Computed values

rhombohedral Ge5SSe3Te (R3m, No. 160), +1% biaxial (0001) strain at constant perpendicular cell length by LDA (remark: doubtful: it relaxed to a cell whose proportions differ from the given one's by over 8%) → theoretical band gap 0.39 eV
tetragonal Ga5N4As (I-4m2, No. 119), using the Al5N4As cell parameters by r2SCAN (remark: without LO-TO splitting) → highest zone-center phonon frequency 694 cm-1
monoclinic Pb2GeSiS8 (C2/m, No. 12) by optB86b-vdW → density of states within about 0.4 eV of the Fermi level 0.401 states/eV per atom
Nb3V2Cr (Cmmm) by PET-MAD-S 1.6 (machine-learned potential) (remark: without LO-TO splitting) → highest zone-center phonon frequency 243 cm-1
orthorhombic MnO (Cmc21, No. 36), -3% biaxial (001) strain at constant perpendicular cell length by HSE06 → net magnetic moment 0.00 μB/atom
rhombohedral BaCrF6 (R-3m, No. 166), (0001) in-plane biaxial strain of -1% by PBEsol → density of states within about 0.2 eV of the Fermi level 0.904 states/eV per atom, spin polarisation near the Fermi level 100 %, largest spin moment on one atom 1.693 μB, energy relative to the unstrained cell 1.017 meV/atom, mean in-plane stress, positive in tension -1.329 GPa
tetragonal Zn4La (I4/mmm, No. 139) by LDA → density of states within about 0.2 eV of the Fermi level 0.341 states/eV per atom
Cd2InPN4 (Pmn21) by WC → theoretical band gap 0.27 eV
Ir2SeSF2 (Pm) by vdW-DF3-opt1 → volume 16.5 Å³/atom
HfPt2Au (P4/mmm), on the lattice of HfPt2Ni by PBEsol → lowest optical phonon at the zone centre (negative if imaginary) 122.9 cm⁻¹
tetragonal Ba2Ca2Sb2O (I4/mmm, No. 139) by PBEsol → volume 29.4 Å³/atom
tetragonal WRu3Al2 (P4/mmm, No. 123) by LDA → density of states within about 0.2 eV of the Fermi level 0.548 states/eV per atom
tetragonal MgAg2SnS4 (P-42m, No. 111) by HSE06 → theoretical band gap 1.63 eV
trigonal TiSi2C3 (P3m1, No. 156) by PBEsol → theoretical smallest direct gap 1.232 eV
hexagonal ScZn2 (P-62m, No. 189) by r2SCAN+SOC → volume 17.0 Å³/atom
Rh4Sn7Pb (P-43m) by r2SCAN → formation energy -0.36 eV/atom